According to hybrid DFT (HSE06), Pca2₁ ZrO$_2$ with Sr on 3.12% and Mo on 3.12% of the cation sites (stress-free, one quasi-random Zr30SrMoO64 cell, single domain, axis 1 the long one and 3 along the polarization as counted from fluorite) (remark: not checked against measurements) has an elastic constant C44 of 80 GPa, an elastic constant C55 of 57 GPa and an elastic constant C66 of 99 GPa. At the DFT (r2SCAN) level, polar orthorhombic (Pca21) ZrO2 with Be on 3.12% of the cation sites and compensating vacancies on 1.56% of the O sites ((001) film at 0% biaxial strain, one quasi-random Zr31BeO63 cell, single domain, axis 1 the long one and 3 along the polarization as counted from fluorite) (remark: not checked against measurements) shows an elastic constant C44 of 77 GPa, an elastic constant C55 of 59 GPa and an elastic constant C66 of 106 GPa. According to DFT (LDA), orthorhombic (oIII, Pca2_1) Hf$_{0.25}$Zr$_{0.75}$O$_2$ with 4.69% of its oxygen sites left vacant without charge compensation (stress-free, one quasi-random Zr24Hf8O61 cell, single domain, axis 1 the long one and 3 along the polarization as counted from fluorite) (remark: not checked against measurements) has an elastic constant C44 of 88 GPa, an elastic constant C55 of 96 GPa and an elastic constant C66 of 134 GPa. According to DFT (LDA), Er-doped polar orthorhombic ZrO$_2$ (Pca2₁) with Er on 6.25% of cation sites and charge-compensating vacancies on 1.56% of O sites (stress-free, one quasi-random Zr30Er2O63 cell, single domain, axis 1 the long one and 3 along the polarization as counted from fluorite) (remark: not checked against measurements) has an elastic constant C44 of 80 GPa, an elastic constant C55 of 80 GPa and an elastic constant C66 of 115 GPa. According to DFT (r2SCAN), orthorhombic Pca2_1 HfO$_2$ with Y and Gd on 6.25% and 6.25% of the cation sites and compensating V_O on 3.12% of the O sites (stress-free, one quasi-random Hf28Y2Gd2O62 cell, single domain, axis 1 the long one and 3 along the polarization as counted from fluorite) (remark: not checked against measurements) has an elastic constant C44 of 79 GPa, an elastic constant C55 of 65 GPa and an elastic constant C66 of 104 GPa. At the DFT-PBEsol level, Gd-doped polar orthorhombic ZrO$_2$ (Pca2₁) with Gd on 6.25% of cation sites and charge-compensating vacancies on 1.56% of O sites ((001) film at +1% biaxial strain, one quasi-random Zr30Gd2O63 cell, single domain, axis 1 the long one and 3 along the polarization as counted from fluorite) (remark: not checked against measurements) shows an elastic constant C44 of 71 GPa, an elastic constant C55 of 67 GPa and an elastic constant C66 of 97 GPa. At the DFT-PBEsol level, orthorhombic Pca2_1 HfO$_2$ with La and Gd on 6.25% and 6.25% of the cation sites and compensating V_O on 3.12% of the O sites (stress-free, one quasi-random Hf28La2Gd2O62 cell, single domain, axis 1 the long one and 3 along the polarization as counted from fluorite) (remark: not checked against measurements) shows an elastic constant C44 of 62 GPa, an elastic constant C55 of 63 GPa and an elastic constant C66 of 84 GPa. At the DFT (LDA) level, polar orthorhombic (Pca21) ZrO2 with N on 3.12% of the anion sites and F on 3.12% of the anion sites (stress-free, Zr32O60N2F2 cell, single domain, axis 1 the long one and 3 along the polarization as counted from fluorite) (remark: not checked against measurements) shows an elastic constant C44 of 84 GPa, an elastic constant C55 of 91 GPa and an elastic constant C66 of 125 GPa. At the r2SCAN+rVV10 level, Pca2₁ ZrO$_2$ with La on 6.25% and Nb on 6.25% of the cation sites ((001) film at 0% biaxial strain, one quasi-random Zr28La2Nb2O64 cell, single domain, axis 1 the long one and 3 along the polarization as counted from fluorite) (remark: not checked against measurements) shows an elastic constant C44 of 81 GPa, an elastic constant C55 of 78 GPa and an elastic constant C66 of 114 GPa. According to DFT-PBEsol, polar orthorhombic (Pca21) HfO2 with Y on 6.25% of the cation sites and compensating vacancies on 1.56% of the O sites ((111) film at +1% biaxial strain, one quasi-random Hf30Y2O63 cell, single domain, axis 1 the long one and 3 along the polarization as counted from fluorite) (remark: not checked against measurements) has an elastic constant C44 of 82 GPa, an elastic constant C55 of 72 GPa and an elastic constant C66 of 111 GPa. According to hybrid DFT (HSE06), HfO$_2$:Ti (Pca2₁, Ti on 3.12% of cation sites) (stress-free, one quasi-random Hf31TiO64 cell, single domain, axis 1 the long one and 3 along the polarization as counted from fluorite) (remark: not checked against measurements) has an elastic constant C44 of 97 GPa, an elastic constant C55 of 84 GPa and an elastic constant C66 of 132 GPa. According to r2SCAN+rVV10, Pca2₁ ZrO$_2$ with In on 6.25% and Ta on 6.25% of the cation sites (stress-free, one quasi-random Zr28In2Ta2O64 cell, single domain, axis 1 the long one and 3 along the polarization as counted from fluorite) (remark: not checked against measurements) has an elastic constant C44 of 86 GPa, an elastic constant C55 of 86 GPa and an elastic constant C66 of 123 GPa. According to DFT (r2SCAN), Sr-doped polar orthorhombic Hf$_{0.5}$Zr$_{0.5}$O$_2$ (Pca2₁) with Sr on 3.12% of cation sites and charge-compensating vacancies on 1.56% of O sites ((001) film at +1% biaxial strain, one quasi-random Zr16Hf15SrO63 cell, single domain, axis 1 the long one and 3 along the polarization as counted from fluorite) (remark: not checked against measurements) has an elastic constant C44 of 84 GPa, an elastic constant C55 of 71 GPa and an elastic constant C66 of 104 GPa. According to DFT-PBEsol, polar orthorhombic (Pca21) HfO2 with Ni on 9.38% of the cation sites and compensating vacancies on 4.69% of the O sites (stress-free, one quasi-random Hf29Ni3O61 cell, single domain, axis 1 the long one and 3 along the polarization as counted from fluorite) (remark: not checked against measurements; the gap is narrow, which makes responses unsure) has an elastic constant C44 of 64 GPa, an elastic constant C55 of 71 GPa and an elastic constant C66 of 88 GPa. At the DFT (r2SCAN) level, Ga-doped polar orthorhombic ZrO$_2$ (Pca2₁) with Ga on 6.25% of cation sites and charge-compensating vacancies on 1.56% of O sites ((111) film at +2% biaxial strain, one quasi-random Zr30Ga2O63 cell, single domain, axis 1 the long one and 3 along the polarization as counted from fluorite) (remark: not checked against measurements; the polar phase is strongly distorted) shows an elastic constant C44 of 66 GPa, an elastic constant C55 of -19 GPa and an elastic constant C66 of 70 GPa. According to r2SCAN+rVV10, La-doped polar orthorhombic ZrO$_2$ (Pca2₁) with La on 6.25% of cation sites and charge-compensating vacancies on 1.56% of O sites ((111) film at 0% biaxial strain, one quasi-random Zr30La2O63 cell, single domain, axis 1 the long one and 3 along the polarization as counted from fluorite) (remark: not checked against measurements) has an elastic constant C44 of 82 GPa, an elastic constant C55 of 76 GPa and an elastic constant C66 of 107 GPa. According to DFT-PBEsol, polar orthorhombic (Pca21) ZrO2 with Y on 6.25% of the cation sites and compensating vacancies on 1.56% of the O sites ((111) film at -3% biaxial strain, one quasi-random Zr30Y2O63 cell, single domain, axis 1 the long one and 3 along the polarization as counted from fluorite) (remark: not checked against measurements) has an elastic constant C44 of 72 GPa, an elastic constant C55 of 70 GPa and an elastic constant C66 of 109 GPa. At the DFT-PBEsol level, Ba-doped polar orthorhombic ZrO$_2$ (Pca2₁) with Ba on 6.25% of cation sites and charge-compensating vacancies on 3.12% of O sites ((111) film at +2% biaxial strain, one quasi-random Zr30Ba2O62 cell, single domain, axis 1 the long one and 3 along the polarization as counted from fluorite) (remark: not checked against measurements; the polar phase is strongly distorted) shows an elastic constant C44 of 66 GPa, an elastic constant C55 of 43 GPa and an elastic constant C66 of 40 GPa. According to hybrid DFT (HSE06), Be-doped polar orthorhombic ZrO$_2$ (Pca2₁) with Be on 9.38% of cation sites and charge-compensating vacancies on 4.69% of O sites (stress-free, one quasi-random Zr29Be3O61 cell, single domain, axis 1 the long one and 3 along the polarization as counted from fluorite) (remark: not checked against measurements; a more distorted form of the stress-free polar phase is lower) has an elastic constant C44 of 67 GPa, an elastic constant C55 of 66 GPa and an elastic constant C66 of 83 GPa. According to DFT-PBEsol, polar orthorhombic (Pca21) HfO2 with Mg on 3.12% of the cation sites and compensating vacancies on 1.56% of the O sites ((001) film at +1% biaxial strain, one quasi-random Hf31MgO63 cell, single domain, axis 1 the long one and 3 along the polarization as counted from fluorite) (remark: not checked against measurements) has an elastic constant C44 of 83 GPa, an elastic constant C55 of 76 GPa and an elastic constant C66 of 113 GPa. At the DFT (r2SCAN) level, La-doped polar orthorhombic HfO$_2$ (Pca2₁) with La on 18.8% of cation sites and charge-compensating vacancies on 4.69% of O sites (stress-free, one quasi-random Hf26La6O61 cell, single domain, axis 1 the long one and 3 along the polarization as counted from fluorite) (remark: not checked against measurements; the polar phase is strongly distorted) shows an elastic constant C44 of 76 GPa, an elastic constant C55 of 66 GPa and an elastic constant C66 of 67 GPa. At the r2SCAN+rVV10 level, polar orthorhombic (Pca21) ZrO2 with Bi on 12.5% of the cation sites and compensating vacancies on 3.12% of the O sites (stress-free, one quasi-random Zr28Bi4O62 cell, single domain, axis 1 the long one and 3 along the polarization as counted from fluorite) (remark: not checked against measurements) shows an elastic constant C44 of 75 GPa, an elastic constant C55 of 45 GPa and an elastic constant C66 of 94 GPa. At the DFT-PBEsol level, polar orthorhombic (Pca21) HfO2 with Eu on 6.25% of the cation sites and compensating vacancies on 1.56% of the O sites (stress-free, one quasi-random Hf30Eu2O63 cell, single domain, axis 1 the long one and 3 along the polarization as counted from fluorite) (remark: not checked against measurements) shows an elastic constant C44 of 85 GPa, an elastic constant C55 of 79 GPa and an elastic constant C66 of 116 GPa. At the DFT (LDA) level, ZrO$_2$:Ge (Pca2₁, Ge on 6.25% of cation sites) ((111) film at +1% biaxial strain, one quasi-random Zr30Ge2O64 cell, single domain, axis 1 the long one and 3 along the polarization as counted from fluorite) (remark: not checked against measurements) shows an elastic constant C44 of 79 GPa, an elastic constant C55 of 66 GPa and an elastic constant C66 of 104 GPa.